With DFT-r2SCAN, we obtain for a (1 1 0)-oriented intermetallic Ti₄FePd₃ surface (#123) (film thickness 4.0 Å) (remark: doubtful) a work function of 4.04 eV.